Calculated properties

Calculations on Al diffusion along the Σ5(310)[001] symmetric tilt GB in bcc Mo with r²SCAN (remark: this method missed its lab check) yield a segregation energy from its most stable site in bulk Mo (negative if bound) of -0.14 eV.